{"formula": "TiWO₅", "sg": "I4mm, No. 107", "xc": "r2SCAN+rVV10", "formation energy per atom [eV per atom]": -2.57}
{"formula": "YScInN₃", "sg": "P3m1, No. 156", "xc": "MACE-MPA-0 (machine-learned potential)", "formation energy per atom [eV per atom]": -1.10}
{"formula": "lutetium orthoniobate (LuNbO₄)", "sg": "P4̄m2, No. 115", "xc": "MACE-MPA-0 (machine-learned potential)", "formation energy per atom [eV per atom]": -3.12}
{"formula": "WMo7N8", "sg": "P3m1", "xc": "PET-OMAD-S (machine-learned potential)", "formation energy per atom [eV per atom]": -0.61}
{"formula": "TaSTe", "sg": "P-6m2", "xc": "PBE+D3(BJ)", "formation energy per atom [eV per atom]": -0.72}
{"formula": "SrTiO₂", "sg": "R3m, No. 160", "xc": "DFT-r2SCAN", "formation energy per atom [eV per atom]": -2.43}
{"formula": "Pb3Si3N8", "sg": "P-6", "xc": "PET-OMat-S (machine-learned potential)", "formation energy per atom [eV per atom]": 0.09}
{"formula": "wurtzite aluminium nitride", "sg": "P6₃mc, No. 186", "xc": "PET-OMAD-S (machine-learned potential)", "formation energy per atom [eV per atom]": -1.49, "observed": "formation enthalpy = -318.6 kJ/mol (hexagonal)"}